Relaxed structures from a DFT study of these cases:
- an N vacancy with added H near the interface of Al2SiO5 on GaN(0001)
- an N vacancy near the interface of Al2SiO5 on GaN(0001)

They can include metastable forms and reference structures, such as a clean host or a free molecule. Learned potentials proposed many of the starting structures, and made any amorphous part.

A periodic cell (Al30Ga75H5N74O76Si15, charge -1, net moment 1 μB), relaxed in r2SCAN:
275
Lattice="11.4785 0 0 -0.4415 11.47 0 0.5053 -0.5656 23.5528" pbc="T T T"
N 4.889 6.339 0.025
N 10.402 7.806 0.046
N 1.015 10.067 0.02
N 3.578 0.938 0.052
N 0.471 1.64 0.084
N 8.061 5.563 0.101
N 7.252 8.604 0.089
N 9.393 10.845 0.079
N 2.656 4.004 0.152
Ga 8.467 0.696 0.508
Ga 5.379 1.51 0.5
Ga 7.568 3.737 0.565
Ga 4.474 4.549 0.612
Ga 9.889 6.01 0.623
Ga 6.661 6.832 0.648
Ga 5.864 9.843 0.594
Ga 2.799 10.552 0.612
Ga 2.233 2.209 0.713
Ga 10.689 2.983 0.67
Ga 1.379 5.379 0.748
Ga 3.526 7.601 0.684
Ga 0.874 8.1 0.686
Ga 9.015 9.027 0.707
Ga -0.299 11.318 0.705
N 8.483 0.665 2.493
N 5.406 1.437 2.49
N 7.606 3.726 2.535
N 2.302 2.173 2.64
N 10.696 2.955 2.619
N 4.518 4.489 2.589
N 9.837 6.018 2.592
N 6.733 6.793 2.607
N 8.971 9.071 2.637
N 5.86 9.873 2.559
N 2.769 10.603 2.579
N -0.327 11.351 2.636
N 1.431 5.241 2.718
N 3.66 7.553 2.674
N 0.586 8.3 2.652
Ga 6.726 0.179 3.181
Ga 3.653 0.908 3.207
Ga 8.917 2.446 3.182
Ga 5.841 3.218 3.176
Ga 2.764 3.966 3.242
Ga 8.061 5.514 3.192
Ga 4.972 6.269 3.225
Ga 10.303 7.795 3.24
Ga 7.178 8.58 3.207
Ga 4.097 9.341 3.225
Ga 1.014 10.081 3.245
Ga 9.369 10.87 3.219
Ga 0.537 1.673 3.257
Ga 11.14 4.739 3.258
Ga 1.9 7.033 3.297
N 6.732 0.171 5.147
N 8.932 2.446 5.145
N 5.847 3.214 5.142
N 3.644 0.916 5.173
N 0.547 1.676 5.212
N 2.764 3.963 5.204
N 11.142 4.738 5.206
N 8.059 5.51 5.159
N 4.968 6.268 5.183
N 1.883 7.044 5.245
N 10.277 7.812 5.202
N 7.171 8.582 5.17
N 4.087 9.348 5.188
N 1 10.108 5.207
N 9.376 10.874 5.176
Ga 11.583 -0.108 5.838
Ga 8.495 0.673 5.799
Ga 5.403 1.44 5.789
Ga 2.321 2.187 5.829
Ga 10.694 2.955 5.804
Ga 7.61 3.723 5.775
Ga 4.528 4.489 5.8
Ga 1.441 5.248 5.813
Ga 9.824 6.024 5.796
Ga 6.728 6.789 5.785
Ga 3.662 7.555 5.816
Ga 0.565 8.329 5.843
Ga 8.938 9.085 5.802
Ga 5.848 9.856 5.804
Ga 2.763 10.608 5.838
N 5.391 1.449 7.741
N 7.611 3.721 7.734
N 9.837 6.029 7.743
N 6.718 6.79 7.739
N 11.571 -0.108 7.81
N 8.506 0.675 7.755
N 2.311 2.187 7.802
N 10.703 2.96 7.758
N 4.515 4.498 7.753
N 1.443 5.259 7.766
N 3.659 7.554 7.765
N 0.574 8.35 7.803
N 8.939 9.086 7.762
N 5.839 9.86 7.761
N 2.755 10.606 7.806
Ga 8.059 5.523 8.32
Ga 6.727 0.186 8.356
Ga 3.65 0.911 8.422
Ga 0.529 1.681 8.406
Ga 8.942 2.46 8.384
Ga 5.834 3.233 8.372
Ga 2.76 3.991 8.399
Ga 11.158 4.747 8.365
Ga 4.957 6.272 8.409
Ga 1.899 7.047 8.391
Ga 10.279 7.816 8.374
Ga 7.166 8.572 8.374
Ga 4.081 9.319 8.435
Ga 9.355 10.856 8.438
Ga 0.997 10.13 8.482
N 8.076 5.54 10.248
N 6.719 0.22 10.281
N 8.951 2.48 10.348
N 5.823 3.253 10.318
N 11.17 4.747 10.319
N 1.905 7.048 10.326
N 10.308 7.808 10.313
N 7.15 8.563 10.315
N 3.646 0.909 10.392
N 0.507 1.682 10.374
N 2.748 3.997 10.368
N 4.947 6.253 10.368
N 4.078 9.295 10.389
N 9.312 10.849 10.423
N 0.984 10.167 10.502
Ga 5.41 1.457 10.947
Ga 2.293 2.198 10.888
Ga 7.603 3.786 10.859
Ga 9.834 6.034 10.857
Ga 6.723 6.774 10.898
Ga 0.587 8.315 10.936
Ga 5.85 9.877 10.905
Ga 8.443 0.706 10.983
Ga 10.702 2.998 10.978
Ga 4.51 4.499 11.036
Ga 1.44 5.294 10.952
Ga 8.913 9.01 11.025
Ga 11.488 -0.073 11.064
Ga 3.647 7.519 11.111
Ga 2.822 10.587 11.119
H 9.017 8.643 12.503
O 6.026 10.339 12.614
O 7.568 3.837 12.706
O 9.789 5.673 12.705
O 6.845 6.424 12.688
O 0.962 8.182 12.743
O 5.457 1.811 12.806
O 2.237 2.101 12.751
O 11.08 0.377 12.917
O 8.348 1.095 12.852
O 11.099 3.158 12.884
O 4.183 4.16 12.901
O 1.19 5.458 12.851
O 3.577 7.092 12.891
O 3.339 10.47 12.88
Al 7.108 2.27 13.421
Al 0.617 1.781 13.507
Al 11.146 4.835 13.47
Al 8.186 5.439 13.507
Al 3.871 2.249 13.602
Al 2.154 6.667 13.775
Al 9.504 0.203 13.917
O 8.146 10.108 14.021
Si 6.46 10.089 14.107
Si 0.558 8.838 14.166
Al 6.366 7.062 14.298
Si 4.296 4.773 14.426
O 1.345 10.224 14.397
Si 2.882 10.816 14.37
O 10.501 8.909 14.47
O 8.141 7.062 14.623
O 5.946 8.665 14.649
O 3.451 0.915 14.654
O 5.573 5.608 14.839
O 8.704 4.5 14.898
Al 8.846 8.657 14.864
O 2.954 5.51 15.049
O 7.083 2.425 15.088
O 4.095 3.268 15.129
O 1.156 7.558 15.059
O 6.481 -0.261 15.16
O 0.77 1.725 15.178
O 11.172 5.248 15.234
O 9.704 0.769 15.502
O 3.56 10.289 15.823
Si 9.749 4.757 16.02
Al 0.077 6.755 16.397
O 8.645 9.279 16.427
Al 1.029 0.816 16.558
Si 6.641 2.452 16.583
Al 5.632 -0.351 16.659
Al 3.596 2.399 16.732
O 5.273 1.531 16.828
O 10.102 3.359 16.811
O 0.733 10.573 16.811
O 1.771 3.497 16.904
Al 2.785 5.019 16.899
O 9.716 6.112 16.953
Al 9.463 1.398 17.052
O 6.57 3.9 17.236
O 2.658 0.979 17.293
O 1.5 6.189 17.271
O 11.173 8.143 17.391
Al 2.661 10.668 17.361
O 7.723 1.596 17.524
O 3.968 6.613 17.531
Al 11.715 3.234 17.655
O 3.977 3.879 17.747
O 6.76 6.759 17.721
Si 8.156 9.72 17.848
O 6.542 10.155 17.771
O 11.311 1.394 17.871
Si 0.393 9.437 17.933
O 2.044 9.089 18.108
Al 2.488 7.372 18.19
O 4.21 10.827 18.2
O 9.361 -0.261 18.264
Al 8.464 6.73 18.254
Si 5.345 6.898 18.459
Al 5.52 4.093 18.609
O 8.46 8.451 18.818
O 11.318 4.086 19.099
O 4.967 8.305 19.17
Al 5.42 10.049 19.207
O 11.273 10.226 19.171
Al 10.759 0.169 19.263
O 9.172 2.531 19.338
O 8.846 5.298 19.279
Al 7.533 1.762 19.402
O 5.329 5.616 19.528
Si 9.782 4.062 19.641
O 6.181 2.846 19.659
O 2.086 6.86 19.726
O 7.079 0.125 19.998
O 10.689 0.905 20.917
O 5.332 10.023 21.061
Si 2.411 6.432 21.186
O 1.721 -0.387 21.319
O 7.684 2.068 21.334
O 1.42 2.601 21.346
O 10.119 3.739 21.264
O 11.519 5.946 21.254
O 2.917 9.059 21.257
O 8.01 9.858 21.344
O 4.584 2.752 21.434
O 2.268 4.815 21.383
O 9.342 7.358 21.357
O 6.297 7.535 21.38
O 0.207 8.636 21.383
Si 6.232 3 21.528
O 6.674 4.549 21.52
O 3.991 6.709 21.523
Si 6.732 10.809 21.482
Al 9.443 2.113 21.596
Al 0.42 4.259 21.625
Al 5.616 5.916 21.555
Al 4.572 8.475 21.614
Al 7.887 8.156 21.747
Al 0.85 1.002 21.778
Si 10.863 7.291 21.826
Si 1.504 9.555 21.799
Al 3.016 3.291 21.86
H 1.79 7.113 22.303
H 4.015 0.36 22.585
H 8.53 5.02 22.633
H 9.907 10.203 22.613
N 7.173 -0.322 23.252
N 6.299 2.723 23.429
N 9.458 1.912 23.47
N 11.671 4.147 23.541
N 4.647 8.776 23.527

A periodic cell (Al30Ga75H5N74O76Si15, charge +1, net moment 1 μB), relaxed in r2SCAN:
275
Lattice="11.4785 0 0 -0.4415 11.47 0 0.5053 -0.5656 23.5528" pbc="T T T"
N 3.59 0.916 0.031
N 10.321 7.821 0.027
N 7.23 8.608 0.049
N 1.009 10.099 0.017
N 0.476 1.663 0.055
N 2.699 3.964 0.115
N 8.085 5.548 0.076
N 9.388 10.861 0.062
Ga 8.463 0.718 0.499
Ga 5.386 1.5 0.51
Ga 10.68 2.993 0.646
Ga 7.574 3.725 0.55
Ga 4.516 4.509 0.611
Ga 9.878 6.006 0.624
Ga 6.722 6.82 0.629
Ga 5.856 9.854 0.573
Ga 2.812 10.554 0.61
Ga 2.249 2.17 0.699
Ga 3.799 7.567 0.686
Ga 0.571 8.339 0.695
Ga 8.947 9.071 0.704
Ga -0.327 11.372 0.704
Ga 1.399 5.167 0.775
N 8.48 0.678 2.478
N 5.401 1.44 2.486
N 7.606 3.733 2.517
N 5.85 9.877 2.534
N 2.3 2.182 2.62
N 10.696 2.974 2.59
N 4.518 4.492 2.574
N 9.835 6.032 2.575
N 6.732 6.802 2.584
N 3.647 7.56 2.609
N 0.572 8.322 2.611
N 8.959 9.087 2.622
N 2.763 10.61 2.563
N -0.335 11.368 2.622
N 1.432 5.264 2.672
Ga 6.726 0.185 3.179
Ga 3.654 0.919 3.213
Ga 8.915 2.457 3.18
Ga 5.847 3.218 3.179
Ga 2.778 3.966 3.248
Ga 8.053 5.515 3.194
Ga 4.978 6.263 3.224
Ga 7.166 8.588 3.21
Ga 4.095 9.362 3.224
Ga 9.36 10.887 3.224
Ga 0.533 1.691 3.258
Ga 11.122 4.75 3.26
Ga 1.893 7.053 3.266
Ga 10.27 7.805 3.252
Ga 1.012 10.119 3.257
N 6.729 0.176 5.135
N 8.932 2.455 5.132
N 5.844 3.223 5.131
N 8.056 5.518 5.146
N 3.639 0.923 5.164
N 0.545 1.687 5.198
N 2.756 3.976 5.186
N 11.145 4.75 5.187
N 4.96 6.28 5.161
N 1.879 7.056 5.197
N 10.276 7.822 5.187
N 7.166 8.588 5.158
N 4.081 9.349 5.167
N 0.996 10.115 5.193
N 9.373 10.882 5.166
Ga 11.577 -0.097 5.843
Ga 8.492 0.682 5.801
Ga 5.402 1.447 5.791
Ga 2.317 2.194 5.833
Ga 10.692 2.963 5.807
Ga 7.608 3.729 5.779
Ga 4.526 4.497 5.802
Ga 1.439 5.262 5.816
Ga 9.82 6.031 5.799
Ga 6.724 6.796 5.788
Ga 3.654 7.562 5.819
Ga 0.563 8.336 5.846
Ga 8.932 9.095 5.807
Ga 5.844 9.863 5.807
Ga 2.762 10.616 5.843
N 8.504 0.681 7.746
N 5.389 1.455 7.732
N 10.702 2.968 7.749
N 7.609 3.727 7.727
N 4.512 4.504 7.742
N 9.836 6.033 7.732
N 6.714 6.793 7.73
N 11.571 -0.103 7.801
N 2.31 2.195 7.792
N 1.442 5.268 7.754
N 3.653 7.558 7.755
N 0.574 8.352 7.79
N 8.937 9.089 7.754
N 5.835 9.863 7.753
N 2.754 10.61 7.796
Ga 8.057 5.527 8.324
Ga 6.724 0.191 8.356
Ga 3.649 0.917 8.423
Ga 0.528 1.688 8.409
Ga 8.941 2.466 8.386
Ga 5.831 3.239 8.376
Ga 2.758 3.998 8.405
Ga 11.157 4.753 8.371
Ga 4.953 6.276 8.414
Ga 1.896 7.052 8.402
Ga 10.278 7.819 8.377
Ga 7.163 8.575 8.377
Ga 4.078 9.323 8.441
Ga 9.354 10.861 8.437
Ga 0.996 10.134 8.485
N 8.076 5.542 10.245
N 6.717 0.221 10.276
N 8.951 2.483 10.343
N 5.821 3.257 10.317
N 11.17 4.75 10.316
N 1.903 7.05 10.329
N 10.309 7.808 10.31
N 7.15 8.564 10.312
N 3.645 0.912 10.386
N 0.507 1.686 10.367
N 2.746 4 10.368
N 4.945 6.256 10.366
N 4.075 9.296 10.39
N 9.313 10.851 10.413
N 0.984 10.168 10.493
Ga 5.41 1.458 10.949
Ga 2.293 2.2 10.891
Ga 7.603 3.788 10.864
Ga 9.833 6.035 10.864
Ga 6.722 6.775 10.9
Ga 0.586 8.318 10.945
Ga 5.85 9.878 10.907
Ga 8.443 0.707 10.974
Ga 10.701 3 10.982
Ga 4.508 4.502 11.045
Ga 1.437 5.296 10.963
Ga 8.914 9.013 11.021
Ga 11.49 -0.071 11.058
Ga 3.646 7.52 11.118
Ga 2.82 10.592 11.12
H 9.031 8.65 12.499
O 6.024 10.339 12.615
O 7.571 3.828 12.71
O 9.787 5.668 12.709
O 6.841 6.412 12.686
O 0.967 8.189 12.749
O 8.353 1.083 12.841
O 5.461 1.808 12.808
O 2.242 2.084 12.752
O 11.091 0.367 12.907
O 11.103 3.154 12.882
O 4.176 4.156 12.908
O 1.185 5.457 12.859
O 3.579 7.081 12.896
O 3.328 10.49 12.884
Al 7.116 2.258 13.419
Al 0.618 1.776 13.508
Al 11.142 4.83 13.482
Al 8.185 5.43 13.514
Al 3.873 2.243 13.602
Al 2.156 6.66 13.782
Al 9.512 0.181 13.891
O 8.148 10.092 14.023
Si 6.462 10.081 14.105
Si 0.561 8.835 14.176
Al 6.358 7.055 14.291
Si 4.296 4.769 14.434
O 1.347 10.219 14.425
Si 2.88 10.82 14.379
O 10.505 8.892 14.487
O 8.134 7.044 14.624
O 5.943 8.659 14.647
O 3.46 0.919 14.68
O 5.57 5.605 14.849
O 8.718 4.485 14.902
Al 8.845 8.638 14.861
O 7.118 2.405 15.09
O 4.109 3.259 15.134
O 2.95 5.496 15.068
O 1.164 7.553 15.068
O 6.491 -0.27 15.162
O 0.776 1.734 15.179
O 11.17 5.248 15.253
O 9.724 0.752 15.473
O 3.564 10.289 15.834
Si 9.746 4.76 16.035
Al 0.079 6.76 16.394
O 8.636 9.23 16.439
Al 5.627 -0.381 16.648
Al 1.056 0.852 16.571
Si 6.676 2.448 16.581
Al 3.656 2.369 16.717
O 5.318 1.516 16.846
O 0.738 10.603 16.845
O 10.084 3.376 16.872
O 1.726 3.5 16.95
Al 2.748 4.991 16.898
Al 9.487 1.373 17.012
O 9.703 6.117 16.967
O 6.587 3.897 17.235
O 2.683 0.99 17.308
O 1.484 6.18 17.306
O 11.176 8.148 17.394
Al 2.659 10.667 17.37
O 7.775 1.62 17.539
O 3.956 6.648 17.591
Al 11.689 3.246 17.716
O 3.977 3.874 17.732
O 6.735 6.777 17.768
Si 8.149 9.703 17.847
O 6.532 10.126 17.768
O 11.295 1.398 17.887
Si 0.393 9.443 17.937
O 2.039 9.088 18.125
Al 8.455 6.744 18.247
Al 2.453 7.365 18.225
O 4.21 10.814 18.208
O 9.359 -0.277 18.252
Si 5.324 6.913 18.506
Al 5.522 4.086 18.592
O 8.451 8.454 18.849
Al 10.757 0.149 19.246
O 11.315 4.078 19.195
Al 5.429 10.072 19.219
O 11.272 10.207 19.196
O 8.835 5.319 19.298
O 4.963 8.306 19.293
Al 7.521 1.734 19.385
O 9.147 2.544 19.481
O 5.321 5.597 19.555
O 6.187 2.836 19.654
Si 9.755 4.091 19.69
O 2.079 6.902 19.794
O 7.055 0.09 19.964
O 10.697 0.899 20.902
O 5.32 10.037 21.1
Si 2.4 6.431 21.241
O 1.756 -0.374 21.32
O 1.421 2.602 21.319
O 10.102 3.794 21.323
O 11.604 5.993 21.289
O 9.338 7.339 21.323
O 2.906 9.011 21.283
O 8.009 9.874 21.347
O 7.641 1.965 21.359
O 4.589 2.699 21.427
O 2.277 4.808 21.404
O 6.307 7.503 21.369
O 0.211 8.645 21.411
Al 9.424 2.125 21.523
Si 6.234 2.956 21.509
O 6.7 4.5 21.512
Al 5.641 5.872 21.489
Al 4.592 8.437 21.514
Si 6.726 10.824 21.48
Al 0.43 4.259 21.555
O 3.997 6.674 21.561
Al 0.846 1.005 21.744
Al 7.886 8.161 21.695
Al 3.028 3.265 21.814
Si 10.847 7.306 21.8
Si 1.51 9.569 21.779
H 1.88 7.016 22.535
H 4.039 0.348 22.563
H 8.556 4.997 22.608
H 9.896 10.226 22.595
N 7.168 -0.34 23.265
N 9.469 1.925 23.428
N 6.309 2.697 23.426
N 11.713 4.197 23.52
N 5.476 5.708 23.541
N 4.611 8.727 23.502

A periodic cell (Al30Ga75H5N74O76Si15, charge +2), relaxed in r2SCAN:
275
Lattice="11.4785 0 0 -0.4415 11.47 0 0.5053 -0.5656 23.5528" pbc="T T T"
N 3.564 0.929 0.018
N 0.463 1.67 0.025
N 7.195 8.598 0.046
N 0.967 10.101 0.044
N 2.666 3.991 0.097
N 8.043 5.557 0.089
N 10.284 7.845 0.088
N 9.343 10.877 0.084
H 1.71 7.135 0.34
Ga 8.43 0.738 0.503
Ga 5.359 1.513 0.506
Ga 10.659 3.014 0.609
Ga 7.54 3.734 0.553
Ga 4.483 4.511 0.614
Ga 9.831 6.009 0.64
Ga 6.676 6.814 0.633
Ga 5.816 9.853 0.553
Ga 2.786 10.574 0.612
Ga 2.23 2.189 0.685
Ga 3.803 7.591 0.663
Ga 8.886 9.096 0.743
Ga -0.374 11.403 0.725
Ga 1.342 5.136 0.767
Ga 0.517 8.37 0.781
N 8.45 0.694 2.474
N 5.375 1.452 2.474
N 7.578 3.744 2.511
N 5.812 9.883 2.51
N 2.276 2.2 2.604
N 10.677 2.996 2.556
N 4.49 4.503 2.568
N 1.405 5.292 2.644
N 9.805 6.045 2.579
N 6.694 6.811 2.581
N 3.607 7.572 2.572
N 8.92 9.103 2.644
N 2.733 10.622 2.551
N -0.365 11.388 2.628
N 0.535 8.344 2.658
Ga 6.696 0.193 3.172
Ga 3.628 0.935 3.207
Ga 8.895 2.473 3.171
Ga 5.821 3.228 3.179
Ga 2.75 3.983 3.243
Ga 8.019 5.525 3.196
Ga 4.942 6.275 3.221
Ga 7.124 8.597 3.217
Ga 4.063 9.37 3.22
Ga 9.327 10.906 3.235
Ga 0.509 1.715 3.252
Ga 11.097 4.764 3.258
Ga 1.867 7.069 3.279
Ga 10.23 7.818 3.275
Ga 0.984 10.145 3.275
N 6.708 0.182 5.124
N 8.916 2.467 5.119
N 5.824 3.233 5.124
N 8.033 5.529 5.14
N 3.62 0.934 5.152
N 0.526 1.702 5.186
N 2.734 3.989 5.173
N 11.127 4.761 5.177
N 4.935 6.293 5.153
N 1.861 7.066 5.197
N 10.251 7.832 5.197
N 7.139 8.598 5.156
N 4.06 9.358 5.155
N 0.979 10.132 5.199
N 9.353 10.894 5.167
Ga 11.557 -0.079 5.841
Ga 8.471 0.696 5.796
Ga 5.385 1.456 5.784
Ga 2.298 2.206 5.826
Ga 10.673 2.974 5.804
Ga 7.59 3.737 5.773
Ga 4.505 4.508 5.796
Ga 1.419 5.272 5.816
Ga 9.798 6.038 5.799
Ga 6.702 6.805 5.787
Ga 3.636 7.575 5.823
Ga 0.542 8.35 5.845
Ga 8.906 9.108 5.809
Ga 5.821 9.872 5.809
Ga 2.748 10.628 5.842
N 8.492 0.689 7.737
N 5.383 1.462 7.721
N 10.691 2.975 7.741
N 7.6 3.733 7.715
N 4.501 4.512 7.734
N 1.429 5.277 7.748
N 9.822 6.037 7.725
N 6.702 6.801 7.725
N 8.921 9.097 7.749
N 11.56 -0.09 7.791
N 2.301 2.202 7.779
N 3.642 7.572 7.754
N 0.562 8.363 7.783
N 5.82 9.868 7.752
N 2.75 10.619 7.789
Ga 6.716 0.196 8.349
Ga 8.044 5.531 8.319
Ga 3.644 0.928 8.413
Ga 0.52 1.698 8.402
Ga 8.93 2.473 8.382
Ga 5.825 3.246 8.364
Ga 2.746 4.004 8.394
Ga 11.143 4.758 8.363
Ga 4.942 6.286 8.406
Ga 1.885 7.062 8.394
Ga 10.265 7.825 8.364
Ga 7.151 8.582 8.378
Ga 9.344 10.869 8.427
Ga 4.066 9.333 8.452
Ga 0.989 10.147 8.469
N 8.069 5.542 10.238
N 6.722 0.217 10.267
N 8.949 2.486 10.337
N 5.824 3.261 10.304
N 11.161 4.75 10.305
N 1.896 7.058 10.319
N 10.304 7.807 10.29
N 7.148 8.568 10.314
N 3.656 0.924 10.371
N 0.512 1.692 10.36
N 2.738 4.006 10.355
N 4.938 6.266 10.354
N 4.068 9.305 10.41
N 9.316 10.851 10.398
N 0.989 10.182 10.463
Ga 5.426 1.462 10.93
Ga 2.299 2.204 10.878
Ga 7.601 3.79 10.866
Ga 1.427 5.303 10.938
Ga 9.826 6.037 10.85
Ga 6.718 6.776 10.893
Ga 0.576 8.335 10.914
Ga 5.851 9.882 10.912
Ga 11.495 -0.071 11.034
Ga 8.451 0.704 10.96
Ga 10.702 2.999 10.975
Ga 4.506 4.508 11.011
Ga 8.919 9.014 11.01
Ga 3.635 7.517 11.116
Ga 2.812 10.613 11.117
H 9.082 8.653 12.486
O 6.046 10.35 12.62
O 2.288 2.041 12.745
O 7.587 3.815 12.717
O 9.778 5.651 12.689
O 6.835 6.395 12.675
O 0.968 8.287 12.701
O 8.395 1.06 12.829
O 5.52 1.785 12.797
O 1.163 5.472 12.829
O 11.124 0.339 12.89
O 11.13 3.138 12.876
O 4.201 4.143 12.864
O 3.583 7.054 12.895
O 3.307 10.651 12.895
Al 7.172 2.236 13.425
Al 0.647 1.75 13.493
Al 3.93 2.223 13.539
Al 11.132 4.821 13.46
Al 8.186 5.425 13.509
Al 2.191 6.578 13.786
Al 9.554 0.152 13.866
O 8.202 10.053 14.011
Si 6.513 10.06 14.094
Si 0.615 8.841 14.162
Al 6.363 7.059 14.271
Si 4.344 4.738 14.396
Si 2.9 10.867 14.42
O 1.397 10.21 14.508
O 8.136 7.043 14.599
O 5.946 8.657 14.629
O 10.567 8.804 14.555
O 3.554 0.981 14.774
O 5.557 5.632 14.843
O 8.71 4.519 14.926
Al 8.886 8.606 14.863
O 2.908 5.309 15.011
O 1.253 7.541 15.012
O 0.853 1.66 15.144
O 7.28 2.344 15.104
O 4.296 3.215 15.051
O 6.598 -0.311 15.19
O 11.155 5.282 15.216
O 9.762 0.696 15.459
O 3.628 10.317 15.838
Si 9.743 4.833 16.049
Al 0.089 6.808 16.302
Al 3.953 2.174 16.501
O 8.625 9.162 16.454
Si 6.839 2.415 16.592
Al 1.205 1.176 16.709
Al 5.272 10.989 16.653
O 5.525 1.417 16.847
Al 2.517 4.689 16.761
O 9.724 6.226 16.939
O 10.015 3.556 17.015
O 0.823 10.818 16.962
Al 9.513 1.081 17.051
O 1.44 3.31 17.054
O 1.507 6.099 17.133
O 6.582 3.852 17.219
O 2.867 1.071 17.345
O 11.285 8.227 17.295
O 4.114 6.897 17.42
Al 2.705 10.723 17.367
O 3.908 3.783 17.54
O 7.904 1.617 17.616
O 6.777 6.847 17.823
O 6.57 10.058 17.821
Al 11.471 3.279 17.932
Si 0.477 9.515 17.891
Si 8.178 9.619 17.878
O 11.211 1.418 17.979
Al 2.52 7.336 17.957
O 2.102 9.088 18.051
Al 8.487 6.772 18.229
O 4.258 10.788 18.208
O 9.409 -0.37 18.272
Al 5.424 4.05 18.505
Si 5.329 6.953 18.488
O 8.553 8.432 18.91
Al 5.438 10.068 19.249
O 11.342 10.17 19.216
Al 10.8 0.091 19.291
O 8.814 5.385 19.308
Al 7.51 1.75 19.435
O 11.306 4.19 19.424
O 4.972 8.297 19.428
O 5.239 5.575 19.47
O 2.252 6.641 19.467
O 9.142 2.62 19.613
O 6.146 2.831 19.62
Si 9.681 4.181 19.808
O 7.031 0.068 20.001
O 10.738 0.899 20.915
Si 2.312 6.569 21.015
O 5.189 10.048 21.131
O 1.892 -0.417 21.338
O 1.438 2.62 21.293
O 2.446 8.417 21.345
O 7.897 9.777 21.334
O 7.611 1.977 21.362
O 4.563 2.79 21.41
O 10.054 3.935 21.429
O 2.236 4.896 21.384
O 0.506 6.37 21.41
O 9.341 7.178 21.378
O 6.287 7.42 21.384
Al 4.624 8.34 21.442
Al 9.418 2.174 21.531
Si 6.211 2.974 21.494
Al 0.455 4.32 21.474
O 6.702 4.51 21.476
Al 5.563 5.812 21.454
O 11.354 8.903 21.541
Si 6.656 10.778 21.506
O 3.913 6.637 21.554
Al 0.917 0.996 21.718
Al 7.874 8.066 21.696
Al 3.006 3.358 21.792
Si 1.346 9.528 21.839
Si 10.814 7.421 21.9
H 4.014 0.362 22.551
H 8.524 5.009 22.623
H 9.875 10.228 22.62
N 7.135 -0.343 23.262
N 9.441 1.942 23.419
N 6.277 2.709 23.413
N 4.553 8.733 23.434
N 11.683 4.243 23.469
N 5.43 5.7 23.52
